Calculated properties

C on O's site next to Zr on Hf's site in HfO2 (space group Pca21) (charge -1, spin 1/2, on the O site with 4 Hf at a mean 2.18 Å, about C1 symmetry, nucleus: O with 4 Hf at 2.12 to 2.27 Å, 2.53 Å from the atom with the most spin) was studied in HSE (remark: this charge is never the stable one; the electron may be partly the host's own), where its oxygen-17 hyperfine interaction tensor eigenvalue closest to zero equals -22.7 MHz, its intermediate-magnitude principal value of the ¹⁷O hyperfine tensor equals -23.0 MHz, its principal component of A(¹⁷O) with the largest absolute value equals -53.4 MHz and its core correction A_1c to the ¹⁷O Fermi-contact hyperfine coupling equals 8.01 MHz.